DFT results

When BaNiRuGe2 in I-4m2 is calculated with DFT (r2SCAN), the shortest Ni–Ge distance is 2.39 Å, the shortest Ru–Ge distance is 2.39 Å and the shortest Ba–Ge distance is 3.44 Å.

We ran DFT (r2SCAN) on orthorhombic La2Ir5Zn5 in Pmmm and found that its Zn–Zn nearest-neighbor distance is 2.54 Å, its shortest Ir–Zn distance is 2.55 Å and its shortest La–Zn distance is 3.05 Å.

We ran DFT (r2SCAN) on tetragonal Nb2Ni2Ir in P4/mbm and found that its Ni–Ni nearest-neighbor distance is 2.36 Å, its shortest Nb–Ni distance is 2.44 Å and its shortest Ni–Ir distance is 2.65 Å.

We ran DFT (r2SCAN) on CaAg2 in Imma and found that its Ag–Ag nearest-neighbor distance is 2.74 Å and its shortest Ca–Ag distance is 3.22 Å.

When Ba5Sr4In4 in I4/m is calculated with DFT (r2SCAN), the shortest Ba–In distance is 3.56 Å and the shortest Sr–In distance is 3.59 Å.

We ran r2SCAN+rVV10 on TlAgI3 in P21/m and found that its shortest Ag–I distance is 2.74 Å and its shortest Tl–I distance is 3.42 Å.

When K2SeS3 in P21/c is calculated with r2SCAN+rVV10, the shortest Se–S distance is 2.18 Å and the shortest K–S distance is 3.10 Å.

We ran r2SCAN+rVV10 on RbNaCa2I6 in R3 and found that its shortest Ca–I distance is 3.09 Å, its shortest Na–I distance is 3.26 Å and its shortest Rb–I distance is 3.50 Å.

When triclinic Cs2SiOS2 in P-1 is calculated with r2SCAN+rVV10, the shortest Si–O distance is 1.70 Å, the shortest Si–S distance is 2.07 Å and the shortest Cs–O distance is 2.95 Å.

When orthorhombic Sc6Mg5Sb in Cmmm is calculated with DFT (r2SCAN), the shortest Sc–Mg distance is 3.02 Å and the shortest Sc–Sb distance is 3.08 Å.

We ran r2SCAN+rVV10 on trigonal Cr2GeTe6 in P-31m and found that its shortest Cr–Te distance is 2.71 Å and its shortest Ge–Te distance is 2.86 Å.

When Tm2Te3 in Fddd is calculated with r2SCAN+rVV10, the shortest Tm–Te distance is 3.01 Å.

We ran r2SCAN+rVV10 on orthorhombic CsC2N2I3 in Pmmn and found that its shortest C–N distance is 1.16 Å, its shortest C–I distance is 2.05 Å, its shortest Cs–N distance is 3.14 Å and its I–I nearest-neighbor distance is 3.26 Å.

When trigonal Sc3Ir2 in P-3m1 is calculated with DFT (r2SCAN), the shortest Sc–Ir distance is 2.75 Å.

We ran DFT (r2SCAN) on La3Tl2Sn5 in Cmmm and found that its Sn–Sn nearest-neighbor distance is 3.02 Å, its shortest La–Sn distance is 3.32 Å and its shortest Tl–Sn distance is 3.33 Å.

We ran DFT (r2SCAN) on cubic MgFe22B6 in Fm-3m and found that its shortest Fe–B distance is 2.13 Å, its Fe–Fe nearest-neighbor distance is 2.34 Å and its shortest Mg–Fe distance is 2.62 Å.